DFT results

LaScO3 (P3m1) / r2SCAN / elastic constant C44: 63.12 GPa
trigonal In2PAs (P3m1, no. 156) / WC / elastic constant C44: 23.10 GPa / VRH Poisson's ratio: 0.300 / theoretical Vickers hardness (Hv, empirical model): 4.302 GPa / polycrystalline longitudinal sound velocity: 4.404 km/s / transverse sound velocity vt of the polycrystalline aggregate: 2.355 km/s / θD^el: 260.7 K
RhCo2Ag (P3m1) / PET-OMat-S (machine-learned potential) / elastic constant C44: 45.57 GPa / VRH Poisson's ratio: 0.322 / polycrystalline longitudinal sound velocity: 4.939 km/s / transverse sound velocity vt of the polycrystalline aggregate: 2.531 km/s / θD^el: 354.1 K
trigonal In2AlSb3 (P3m1, no. 156) / PBE (remark: doubtful) / elastic constant C44: 18.92 GPa / VRH Poisson's ratio: 0.304 / theoretical Vickers hardness (Hv, empirical model): 2.743 GPa / polycrystalline longitudinal sound velocity: 3.587 km/s / transverse sound velocity vt of the polycrystalline aggregate: 1.903 km/s / θD^el: 194.8 K
TaCuAl10 (R-3) / EAM (force field) / elastic constant C44: 17.31 GPa / VRH Poisson's ratio: 0.371 / polycrystalline longitudinal sound velocity: 5.123 km/s / transverse sound velocity vt of the polycrystalline aggregate: 2.318 km/s / θD^el: 306.1 K
hexagonal Ni4CuAl5 (P-6m2, no. 187) / MACE-MPA-0 (machine-learned potential) / elastic constant C44: 78.54 GPa
rhombohedral Na2NbBiO6 (R-3, no. 148) / MACE-MPA-0 (machine-learned potential) / elastic constant C44: 34.17 GPa
cubic ZrSi (zirconium monosilicide) (Fm-3m, no. 225), constrained to the ZrAs lattice / LDA / elastic constant C44: 23.58 GPa
rhombohedral LiBiPb2O6 (R3, no. 146) / MACE-MPA-0 (machine-learned potential) / elastic constant C44: 37.22 GPa / VRH Poisson's ratio: 0.285 / polycrystalline longitudinal sound velocity: 3.872 km/s / transverse sound velocity vt of the polycrystalline aggregate: 2.123 km/s / θD^el: 289.3 K
tetragonal Fe4PtNi3 (I4/mmm, no. 139) / EAM (force field) / elastic constant C44: 96.19 GPa
trigonal Hf3S5Se (P3m1, no. 156) / PET-OMat-S+D3(BJ) (machine-learned potential) / elastic constant C44: 14.49 GPa / VRH Poisson's ratio: 0.220
rhombohedral SrZn3O4 (R-3m, no. 166) / rigid-ion Morse (force field) / elastic constant C44: 84.63 GPa
Cu2ZnHfSe4 (I-4) / MACE-MPA-0 (machine-learned potential) / elastic constant C44: 18.32 GPa
tetragonal CoCuAl2 (P4/mmm, no. 123) / PET-OMat-S (machine-learned potential) / elastic constant C44: 111.3 GPa / VRH Poisson's ratio: 0.296 / polycrystalline longitudinal sound velocity: 6.230 km/s / transverse sound velocity vt of the polycrystalline aggregate: 3.356 km/s / θD^el: 481.3 K
tetragonal RuCuGa (I4mm, no. 107) / PET-OMAD-S (machine-learned potential) / elastic constant C44: 84.71 GPa / VRH Poisson's ratio: 0.383
cubic NaLiSiH6 (F-43m, no. 216) / PBE / elastic constant C44: 21.69 GPa / VRH Poisson's ratio: 0.220 / polycrystalline longitudinal sound velocity: 6.898 km/s / transverse sound velocity vt of the polycrystalline aggregate: 4.135 km/s / θD^el: 637.3 K